Simulation summary

Within MS-B86bl, calcium cadmium silver sulfide (CaCdAg4S4) (#12) is found to have a cell volume per atom of 20.7 Å³/atom. Within HSE06, Ga4Al2SbAs5 (C2) is found to have a cell volume per atom of 19.4 Å³/atom.